compound  system  functional  remark  result
amorphous In-Ga mixed oxide with a molar In-to-Ga ratio of 2:1  In atom (neighbours O at 2.15, 2.16, 2.22, 2.33, 2.38 and 2.63 Å; H at 1.82 Å; nearest metal Ga at 3.12 Å; 1.82 Å from the defect) at an O vacancy holding one H (charge +1; as H on metal; the missing O was bonded to 2 In and 1 Ga; nearest metals In at 2.0 Å, In at 2.1 Å, Ga at 2.8 Å, In at 3.1 Å and Ga at 3.2 Å)  LAK on r2SCAN geometries  such values missed their lab check, which had only other elements; a learned potential made the glass; includes a lasting rearrangement of the glass  indium-115 quadrupolar coupling C_Q -253 MHz; asymmetry parameter of the nuclear quadrupole interaction 0.68
amorphous In-Zn mixed oxide with a molar In-to-Zn ratio of 1:1  In atom (bonded to 5 O; 2.59 Å from the defect) at interstitial H (charge -1; as a hydroxyl; nearest metals In at 2.6 Å, In at 2.6 Å, Zn at 2.7 Å, In at 2.7 Å and In at 2.9 Å)  LAK on r2SCAN geometries  such values missed their lab check, which had only other elements; a learned potential made the glass; it may ionize in a larger cell; metals trap two of the electrons, and in HSE06 such forms are almost never as stable as charge +1  indium-115 quadrupolar coupling C_Q -293 MHz
amorphous In-Ga-Zn oxide (In:Ga:Zn = 4:2:3)  In atom (bonded to 5 O; 3.76 Å from the defect) at an O vacancy holding one H (charge +1; as H on metal; the missing O was bonded to 1 In, 1 Ga and 2 Zn; nearest metals Zn at 1.9 Å, Zn at 2.0 Å, Ga at 2.9 Å, Ga at 3.0 Å and In at 3.7 Å)  HSE06 on r2SCAN geometries  such values missed their lab check, which had only other elements; a learned potential made the glass; includes a lasting rearrangement of the glass  indium-115 quadrupolar coupling C_Q 258 MHz
amorphous In-Ga mixed oxide with a molar In-to-Ga ratio of 3:1  In atom (bonded to 5 O at 2.07 to 2.29 Å) (the higher in coupling of 2 such), defect-free quenched configuration #2  HSE06 on r2SCAN geometries  such values missed their lab check, which had only other elements; a learned potential made the glass  indium-115 quadrupolar coupling C_Q 238 MHz